Simulation summary

- MgLiRbS2 in I-4m2: LDA computed minimum direct band gap 3.375 eV
- Ta3VRh4 in I4/mmm: PBEsol vL (polycrystal) 5.250 km/s, isotropic aggregate VS 2.616 km/s, Debye temperature from elastic wave velocities 355.4 K
- ordered PbS0.125Se0.75Te0.125 in Cmmm: PET-OMAD-S (machine-learned potential) G_VRH 22.31 GPa, polycrystalline Young's modulus (Hill) 57.84 GPa, Poisson's ratio νH in the Hill approximation 0.296, vL (polycrystal) 3.048 km/s, isotropic aggregate VS 1.641 km/s, Debye temperature from elastic wave velocities 178.2 K
- Zn3Ag in P-6m2, on the lattice of Au3Ag: TM (remark: doubtful) mean density of states in a window of roughly ±0.2 eV centred on EF 0.343 states/eV per atom, mean magnitude of the group velocity on the Fermi surface 8.990 10⁵ m/s